{"compound": "gaseous Mo(OAc)2", "system": "name: bis(acetato)molybdenum", "method": "ωB97X-D3(BJ)", "ZPE [eV]": 2.815}
{"compound": "isolated slab with 2 metal-atom layers built from bulk P21/c HfO2 in the (001) orientation", "system": "with 2 H2O taken up on each face per 26 Å² cell", "method": "HSE06 on r2SCAN+rVV10 geometries", "remark": "this method missed its lab check; sensitive to the arrangement of H; the k-mesh can miss a band edge", "depth of the bulk valence band maximum below the average of the two surface vacuum levels [eV]": 7.01}
{"compound": "interstitial H atom in the vicinity of the a-HfO2/a-In2O3 interface", "system": "5.4 Å into the amorphous HfO2 from interface 2, bonded to 1 O at charge +1, bonded to 2 Hf at charge -1", "method": "TASK", "remark": "one site in one model; one charge is only metastable; the same calculation in HSE06 missed its lab check", "ε(+1/0) − E_VBM, a-In2O3 [eV]": 4.98, "ε(+1/-1) − E_VBM, a-In2O3 [eV]": 2.92}
{"compound": "gas-phase dissociative electron attachment e⁻ + Ru(C4H6) → Ru⁻ + 1,3-C4H6", "system": "ligand: butadiene", "method": "ωB97M-V//ωB97X-D3(BJ)", "remark": "not checked against measurements; an atom's spin-orbit lowering may be too small", "reaction threshold energy from thermochemistry at 0 K [eV]": 1.36}
{"compound": "InGaZnO4", "space_group": "P2/m, no. 10", "system": "complex formed by a N-for-O substitution and the F interstitial, with its cations ordered, in its lowest form at each charge", "method": "HSE06", "remark": "the pair may not be bound; not checked against measurements", "relaxation volume at charge -1, Fermi level at the top of the valence band [Å³]": 8.7, "relaxation volume for q = -1, E_F at the CBM [Å³]": 5.0}
{"compound": "WSe2/MoSe2/WSe2 trilayer with AbA BcB CaC stacking (bottom to top)", "system": "sites lettered from the bottom, anions in capitals, strained to a common lattice", "method": "LDA", "remark": "not checked against measurements", "calculated band gap [eV]": 1.0}
{"compound": "Si0.5Ge0.5(100)-(2×1), with one H on each dimer atom", "system": "etch step (*Si)2Ge(OH)2 + H2O(g) → (*Si)Ge(OH)3 + *SiH (H2O breaking the Ge-Si back bond; once the site has reacted with 1 H2O), at the Ge that starts bonded to O at 1.79, O at 1.80, Si at 2.40 and Si at 2.41 Å, whose 2.41 Å bond breaks, 1.22 nm² cell", "method": "r2SCAN+rVV10", "remark": "its k-points omit Γ, so the gap may be too wide; one random arrangement of the alloy", "slab HOMO energy vs. vacuum before the reaction step [eV]": -5.09, "E_LUMO − E_vac of the slab before reaction [eV]": -3.40}
{"compound": "an isolated pair of neutral O and Zr atoms", "system": "lowest electronic state found, spin-unrestricted", "method": "scalar-relativistic PBE0", "remark": "unlike r2SCAN's", "net number of unpaired electrons at 0.7 Å": 2, "net number of unpaired electrons at 0.8 Å": 2, "net number of unpaired electrons at 1.5 Å": 0.00}
{"compound": "F on O's site in amorphous In-Ga oxide (In:Ga = 1:2)", "system": "at an O site originally bonded to Ga at 1.89 Å, Ga at 2.10 Å, In at 2.21 Å, In at 2.24 Å, Fermi level at the conduction band minimum, against ½F2 and ½O2", "method": "HSE06", "remark": "a learned potential made the glass; not checked against measurements; one site in one model", "energy of formation for charge state +1 [eV]": -0.98}
{"compound": "amorphous 2:2:1 indium-gallium-zinc oxide", "system": "O atom (of a hydroxyl; neighbours In at 2.08 Å (which has 5 O), In at 2.26 Å (6 O), In at 2.59 Å (5 O); H at 0.986 Å; 0.99 Å from the defect) at interstitial H (charge -1; as a hydroxyl; nearest metals In at 2.6 Å, In at 2.6 Å, In at 2.7 Å, Ga at 2.8 Å and In at 2.8 Å)", "method": "LAK ΔSCF on r2SCAN geometries", "remark": "a learned potential made the glass; it may ionize in a larger cell; metals trap two of the electrons, and in HSE06 such forms are almost never as stable as charge +1; without the cell's charged background, about 0.2 eV higher per unit of positive charge", "XPS chemical shift ΔE_b of the O 1s level relative to its mean in the defect-free film [eV]": 1.06}
{"compound": "interstitial C near the interface of SiO2 on 4H-SiC(1-100)", "system": "1.1 Å into the amorphous SiO2 from interface 1, bonded to 1 C + 1 O at charge +2, bonded to 1 O + 2 Si at charge -2", "method": "HSE06", "remark": "one site in one model; includes a wider rearrangement of the stack; this method missed its lab check", "E(0/-1) − E_V in terms of the 4H-SiC valence band edge [eV]": 2.55, "depth of the 0/-1 charge transition level below the conduction band edge of 4H-SiC [eV]": 0.59, "ε(0/-1) − E_VBM, a-SiO2 [eV]": 4.72, "trap level (0/-1) below E_C of a-SiO2 [eV]": 2.75}
{"compound": "gaseous CoI3", "system": "name: cobalt triiodide", "method": "B2GP-PLYP-D3(BJ)//ωB97X-D3(BJ)", "remark": "not checked against measurements; not a one-electron transition, so may not be a spectrum's first strong band; probably a little low, as the bonds to iodine come out too short", "electron affinity (vertical) [eV]": 3.78, "anion vertical detachment energy [eV]": 4.26}
{"compound": "NO on the silicon-terminated PtSi(011) surface, Miller index referred to axes b < a < c", "method": "r2SCAN+rVV10//rev-vdW-DF2", "remark": "the same calculation in rev-vdW-DF2 missed its lab check", "adsorption energy ΔE_ads (exothermic negative) [eV]": -1.50, "reaction energy to form it from the gases NH3, H2O and H2 [eV]": 2.96}
{"compound": "(111)-oriented CoSi2 with a bare surface ending in the atomic planes Si, Co, Si", "system": "C atom (bonded to 3 H and Si; one of 3 alike) of intact adsorbed SiMe3(OH), coverage 0.91 per nm²", "method": "PBEsol ΔSCF on r2SCAN+rVV10 geometries", "remark": "not checked against measurements; the hole is probably overscreened in this small cell", "core-level C 1s binding-energy shift (relative to C bonded to 3 H and Si in gaseous SiMe3(OH), after adding the adsorbate-free surface's work function) [eV]": -0.11}
{"compound": "gaseous CuCl(PMe3)", "system": "name: chloro(trimethylphosphine)copper", "method": "ωB97M-V//ωB97X-D3(BJ)", "remark": "the ion is at best metastable", "Cu 4s character of the added electron's orbital in the geometry-optimised anion [%]": 62, "P 3s character of the added electron's orbital in the geometry-optimised anion [%]": 5, "P 3p character of the added electron's orbital in the geometry-optimised anion [%]": 5, "portion of the geometry-optimised anion's extra-electron orbital falling outside the shells occupied in the free atoms [%]": 21, "r_rms of the extra electron's orbital in the relaxed anion [angstrom]": 2.8}
{"compound": "near-interface oxygen vacancy in a-Al2O3/a-InGaZn4O7", "system": "1.0 Å into the amorphous InGaZn4O7 from interface 1, total charge +2, reaction: H in the O vacancy + H on a nearby anion → the vacancy + H2", "method": "HISS", "remark": "one path at one site in one model; not checked against measurements", "forward barrier height [eV]": 1.00, "E_a,rev [eV]": 0.66, "ΔE_rxn [eV]": 0.34}